Computed values

Calculations on an inhibitor layer of butanoic acid (bound by nPrCOOH + NH2* → C4H7O2* + NH3) on NH$_2$/NH-terminated amorphous Si$_3$N$_4$ (4.3 NH$_2$/nm², 4.3 NH/nm²) (1.16 nm² slab cell, inhibitor loading 0.9 molecules/nm²) with r²SCAN+rVV10 (remark: one patch of a glass that a learned potential made; the slab has a lower form) yield a mean surface-adsorbate O-Si bond length of 1.71 Å, a mean q$_B$ of the largest adsorbed fragment of each molecule of -0.89 e and a Δμ per cell vs. the uninhibited surface (positive for positive end outward) of -0.04 e Å.

With r²SCAN+rVV10, we obtain for a full inhibitor layer of acetylacetone (enol) (bound by Hacac → C5H7O2* + H*, opening a bond of the surface) on a-SiO$_2$ (4.1 OH/nm²) (1.45 nm² slab cell, inhibitor loading 0.7 molecules/nm²) (remark: one more molecule would fit; one patch of a glass that a learned potential made; the slab has a lower form; this layer may not form) a mean surface-adsorbate O-Si bond length of 1.82 Å, a mean q$_B$ of the largest adsorbed fragment of each molecule of -0.81 e and a Δμ per cell vs. the uninhibited surface (positive for positive end outward) of 0.84 e Å.

Calculations on an inhibitor layer of butylphosphonic acid (bound by BuPO3H2 + H* → PC4H10O3* + H2) on Si(100)-(2×1), with one H on each dimer atom (1.18 nm² cell, 0.8 molecules per nm²) with r²SCAN+rVV10 (remark: this layer may not form) yield a mean surface-adsorbate O-Si bond length of 1.69 Å, a mean q$_B$ of the largest adsorbed fragment of each molecule of -0.89 e and a Δμ per cell vs. the uninhibited surface (positive for positive end outward) of 0.28 e Å.